* monoclinic Ni<sub>5</sub>Fe<sub>2</sub>(110) (space group C2/c), 8.0 Å thick: HSE06 hybrid DFT net magnetization 1.53 μB per atom